First-principles data

Calculations on NiCu (space group Cmmm) with PET-OMat-S (machine-learned potential) yield an average volume per atom of 11.2 Å³/atom.
With PBEsol, we obtain for LiAgF4 (space group P2_1/c) an average volume per atom of 13.4 Å³/atom.
With PBEsol, we obtain for Ge2Bi2STe4 (space group Cm) an average volume per atom of 30.4 Å³/atom.
With PET-MAD-S 1.6 (machine-learned potential), we obtain for Hf3Ti5Si8 (space group Pm) ((001) biaxial strain, ε = +1%) an average volume per atom of 15.9 Å³/atom.
Calculations on AuCu5Sn6 (space group P-3m1) (pressure: 4 GPa) with SevenNet-l3i5 (machine-learned potential) yield an average volume per atom of 19.1 Å³/atom.
Calculations on Y6ScInN8 (space group C2/m) (+1.5% [100] uniaxial strain) with SevenNet-0 (machine-learned potential) yield an average volume per atom of 14.3 Å³/atom.
With PBE, we obtain for Li2TaPO6 (space group R3) an average volume per atom of 10.0 Å³/atom.
Calculations on GeSiO4 (space group P2_12_12) (pressure: 8 GPa) with PBE yield an average volume per atom of 8.5 Å³/atom.